According to PET-MAD-S 1.6 (machine-learned potential), Nb4As3P (space group C2) has a bulk modulus K of 159 GPa.
According to PET-OMat-S (machine-learned potential), C2N3Nb2W3 (space group P3m1, No. 156) has a bulk modulus K of 337 GPa.
At the SevenNet-0 (machine-learned potential) level, PuNi3-type ThFe3 (space group R-3m) shows a bulk modulus K of 109 GPa.
According to PBE, CoAg (space group P-6m2) has a bulk modulus K of 127 GPa.
According to PBE+D3(BJ), Cl2CsK (space group P4/mmm, No. 123) has a bulk modulus K of 19 GPa.
According to MACE-MPA-0 (machine-learned potential), La4As3N (space group Pm-3m) has a bulk modulus K of 68 GPa.
At the PET-MAD-S 1.6 (machine-learned potential) level, AsGaIn3N3 (space group Pm, No. 6) shows a bulk modulus K of 109 GPa.
At the PBE level, AsB6N3P2 (space group P31m, No. 157) shows a bulk modulus K of 203 GPa.
According to r2SCAN, Li3Te3Tl (space group Pm-3m, No. 221) has a bulk modulus K of 29 GPa.
At the MACE-MPA-0 (machine-learned potential) level, Y4BiSb3 (space group Pm-3m) shows a bulk modulus K of 57 GPa.
According to PBE, ScGaIn2O6 (space group R3) has a bulk modulus K of 162 GPa.
According to PET-OMat-S (machine-learned potential), CoFe5Ni2Pt2 (space group Pmm2, No. 25) has a bulk modulus K of 130 GPa.
According to r²SCAN+D3(BJ)-ATM, normal spinel Mg2O4Sn has a bulk modulus K of 161 GPa.
According to PET-OMAD-S (machine-learned potential), MoNbSi6W (space group Fmm2, No. 42) has a bulk modulus K of 191 GPa.
At the PBEsol level, NiPt5Si3 (space group Amm2, No. 38) shows a bulk modulus K of 232 GPa.
At the PET-OMat-S (machine-learned potential) level, C2InV (space group P63mc, No. 186) shows a bulk modulus K of 132 GPa.
According to PET-MAD-S 1.6+D3(BJ) (machine-learned potential), In4S3Se (space group Pm, No. 6) has a bulk modulus K of 34 GPa.
At the PET-OMat-S (machine-learned potential) level, AlIn3N4 (space group P-43m) shows a bulk modulus K of 135 GPa.
At the SevenNet-l3i5 (machine-learned potential) level, AlGa2In2P5 (space group R3m, No. 160) shows a bulk modulus K of 61 GPa.
According to PBEsol, NbP2Ta (space group Pc, No. 7) has a bulk modulus K of 212 GPa.
At the PET-OMAD-S (machine-learned potential) level, Mo3W4 (space group I4/mmm, No. 139) shows a bulk modulus K of 282 GPa.
At the LDA level, CdMg5Se6 (space group P3m1, No. 156) shows a bulk modulus K of 52 GPa.
At the MACE-MPA-0 (machine-learned potential) level, AgAlCo (space group P3m1, No. 156) shows a bulk modulus K of 110 GPa.
At the MACE-MPA-0 (machine-learned potential) level, Sn5Si4C3 (space group Cm) shows a bulk modulus K of 72 GPa.
At the PBE+D3(BJ) level, MoSeTe (space group R3m, No. 160) shows a bulk modulus K of 54 GPa.
According to PET-OMat-S (machine-learned potential), Ge3Si2Sn5 (space group R3m, No. 160) has a bulk modulus K of 46 GPa.
At the MACE-MPA-0 (machine-learned potential) level, GeLiNaO6Te (space group R3, No. 146) shows a bulk modulus K of 51 GPa.
According to PBE, MnO6SnSr2 (space group P-3m1, No. 164) has a bulk modulus K of 65 GPa.
According to PBE, GaIn4Sb5 (space group R3m, No. 160) has a bulk modulus K of 38 GPa.
At the PBEsol level, Mg3S4Zn (space group Pm-3m, No. 221) shows a bulk modulus K of 83 GPa.
According to PET-MAD-S 1.6 (machine-learned potential), zinc-blende SiGe (space group F-43m) has a bulk modulus K of 78 GPa.
At the GFN1-xTB (tight binding) level, HfTiSi8C10 (space group Cm) shows a bulk modulus K of 180 GPa.